rhodium platinum germanide (RhPtGe) (F-43m), (110)-oriented surface, film thickness 8.1 Å | r2SCAN meta-GGA | vacuum work function 4.91 eV
HfPt2Au, (110) film, about 12 Å thick | mBEEF | vacuum work function 4.97 eV
Sc3Ru2Ni (P4/mmm), (110) surface, 4.5 Å film | vdW-DF3-opt2 | vacuum work function 4.15 eV
mercury bismuth arsenide (HgBiAs), slab model of the (11-20) surface, t ≈ 8 Å, outermost Hg atoms replaced with In | HSE12s (remark: doubtful: this k-mesh is coarse for a metal) | vacuum work function 3.88 eV
V-Cr-Mn compound VCr<sub>2</sub>Mn<sub>3</sub> (P4/mmm), (101)-oriented surface, film thickness 8.0 Å | r2SCAN meta-GGA | vacuum work function 4.08 eV
Zn2Au4Ce (I4/mmm), (100) facet, 3.5 Å film | rVV10 | vacuum work function 4.94 eV
lanthanum gallium telluride (La<sub>2</sub>GaTe) (R-3m), (11-20)-oriented surface, film thickness 4.3 Å | r²SCAN+SOC | vacuum work function 2.92 eV
lacunar spinel V<sub>4</sub>GaSe<sub>8</sub> (F-43m), (001)-oriented surface, film thickness 15.1 Å | DFT (PBEsol) | vacuum work function 5.07 eV
Ti-V-Ru-Sn compound TiVRuSn (F-43m), (110)-oriented surface, film thickness 4.4 Å | vdW-DF-cx | vacuum work function 3.91 eV
Pb4CdS5 (Immm), (001) surface, 10.3 Å film | DFT (PBEsol) | vacuum work function 4.26 eV
Y-Ag-Sn compound YAgSn (P6<sub>3</sub>mc), (10-10)-oriented surface, film thickness 16.2 Å | r²SCAN-L | vacuum work function 4.44 eV
Ti-Ru-Ni-Al compound Ti<sub>2</sub>RuNi<sub>2</sub>Al<sub>5</sub> (P4/mmm), (110)-oriented surface, film thickness 6.2 Å | r2SCAN meta-GGA | vacuum work function 4.41 eV
Sc-Ag-In compound Sc<sub>5</sub>Ag<sub>4</sub>In (P4/mmm), (110)-oriented surface, film thickness 4.8 Å | r²SCAN+SOC | vacuum work function 3.71 eV
B2 ScZn, (110)-oriented surface, film thickness 9.3 Å | DFT (PBEsol) | vacuum work function 3.84 eV
Fe-Ni compound Fe<sub>2</sub>Ni<sub>5</sub> (R-3m), (11-20)-oriented surface, film thickness 3.7 Å | r2SCAN meta-GGA | vacuum work function 4.08 eV
Pd2B (Pnnm), (010) surface, 5.1 Å film | optB88-vdW | vacuum work function 4.77 eV
Y-Au compound YAu<sub>2</sub> (I4/mmm), (001)-oriented surface, film thickness 13.4 Å | DFT-LDA | vacuum work function 5.01 eV
Mn-Fe compound MnFe<sub>7</sub> (Cmmm), (010)-oriented surface, film thickness 5.9 Å | DFT (PBEsol) (remark: doubtful) | vacuum work function 5.04 eV
Cr4AuGeC2 (P-6m2), (11-20) surface, 7.2 Å film | r2SCAN meta-GGA (remark: doubtful) | vacuum work function 4.47 eV
yttrium iron nickel germanide (Y<sub>2</sub>FeNiGe<sub>4</sub>) (Amm2), (010)-oriented surface, film thickness 10.2 Å | DFT (PBEsol) (remark: doubtful: the cells may differ in a second way, such as a distortion that only some of them made, so their differences needn't come from the stated change) | vacuum work function 4.07 eV
V-Ni-Zn compound VNi<sub>2</sub>Zn (P4/mmm), (110)-oriented surface, film thickness 9.0 Å | DFT (PBEsol) | vacuum work function 4.61 eV
titanium silicide (TiSi) (Cmcm), (010)-oriented surface, film thickness 4.7 Å | vdW-DF2 | vacuum work function 4.10 eV
Ba-Sr-In compound BaSrIn (F-43m), (110)-oriented surface, film thickness 11.5 Å | HSE03 | vacuum work function 2.70 eV
Rh-Zn compound RhZn, slab model of the (110) surface, ~10 Å thick | DFT (PBEsol) | vacuum work function 4.96 eV
Mo2C (P-31m), (10-10) surface, 9.0 Å film | r²SCAN+SOC | vacuum work function 4.46 eV; vs expt.: Mo2C (phase not stated): work function 4.74 eV
V4W3 (I4/mmm), (101) surface, 9.1 Å film | optB88-vdW | vacuum work function 3.54 eV
Pd2Au4In3, (001) film, about 8 Å thick (on the ordered crystal's own axes), with Sn for the outermost In | BEEF-vdW | vacuum work function 4.76 eV
Sc2Ti2CBi2, (001) film, about 15 Å thick (on the ordered crystal's own axes), with La for the outermost Sc | BLYP | vacuum work function 0.91 eV
MgZrZn2, (110) film, about 9 Å thick, with In for the outermost Mg | HISS | vacuum work function 4.07 eV
scandium palladium arsenide (ScPd<sub>4</sub>As<sub>2</sub>) (P4<sub>2</sub>/mnm), (001)-oriented surface, film thickness 8.0 Å | r2SCAN meta-GGA | vacuum work function 4.73 eV
Mg-Ti-Ir compound Mg<sub>5</sub>TiIr<sub>6</sub> (Immm), (001)-oriented surface, film thickness 6.5 Å | HISS | vacuum work function 4.34 eV
half-Heusler ScNiSb (F-43m), (110) surface, 6.4 Å film | r2SCAN meta-GGA | vacuum work function 3.95 eV